First-principles data

| compound | system | theory | remark | cell volume times rms matrix element of the dopant potential between conduction states separated by 0.96 Å⁻¹ and lying 0.42 eV from the band edge [eV Å³] |
|---|---|---|---|---|
| GaAs:Al (F-43m, N_Al = 6.9×10²⁰ cm⁻³, 3.12% of Ga sites) | periodic array of neutral dopants, at the undoped r2SCAN lattice, no spin-orbit coupling | HSE06 on r2SCAN geometries | not checked against measurements | 26 |